[LAK on r2SCAN geometries] non-crystalline Ga-Zn oxide of metal composition Ga:Zn = 1:1, O atom (bonded to 1 Ga and 2 Zn; 2.83 Å from the defect) at interstitial H (charge -1; as H on metal; nearest metals Zn at 1.6 Å, Zn at 1.8 Å, Ga at 3.1 Å, Ga at 3.1 Å and Zn at 3.3 Å) (remark: such values missed their lab check; a learned potential made the glass; usually not the lowest form at this charge): ¹⁷O QCC (C_Q) = 4.11 MHz
[r2SCAN+rVV10] single Fe adatom at a close-packed step of Ag(100) (remark: this method missed its lab check on barriers; the adatom is metastable, as it's lower once it enters or rearranges the surface): upper-terrace diffusion barrier (hopping) = 0.591 eV, energy barrier for hops parallel to the step, at its lower edge = 0.375 eV, E_hop for descent over the step (from the upper edge) = 0.842 eV, EES (hopping), descent saddle relative to terrace saddle = 0.324 eV, Ea for step descent by exchange (initial state at the upper step edge) = 0.289 eV, ES barrier for descent by exchange, E_saddle(step) − E_saddle(terrace) = -0.230 eV
[r2SCAN ΔSCF on r2SCAN+rVV10 geometries] silanol-terminated SiO₂ (α-cristobalite, (101) face) with 4.9 single ≡Si–OH sites per nm², N atom (in C2CoNO3; bonded to O and Co) of the adsorbed product of the step Co(CO)3(NO) → Co(CO)2(NO)* + CO, at a coverage of 0.61/nm² (remark: not checked against measurements; the product may have lower forms): ΔEB(N 1s) referenced to gas-phase Co(CO)₃(NO) (N bonded to O and Co) = -1.37 eV, initial-state term of the N 1s core-level binding-energy shift relative to N with O and Co neighbours in gaseous Co(CO)₃(NO) = -0.70 eV, N 1s CLS final-state component relative to gas-phase Co(CO)₃(NO) N bound to O and Co = -0.67 eV
[DFT-PBEsol] yttrium- and molybdenum-codoped HfO₂, space group Pbcn (No. 60), cation-site fractions 6.25% Y and 3.12% Mo, fully relaxed, single Hf₂₉Y₂MoO₆₄ SQS (remark: not checked against measurements): calculated band gap (counting any defect levels) = 2.40 eV